- TaPd5 (C2/m, #12): r²SCAN cell volume per atom 15.1 Å³/atom
- NbMoSi4 (C2/m), at 3 GPa: r²SCAN cell volume per atom 13.8 Å³/atom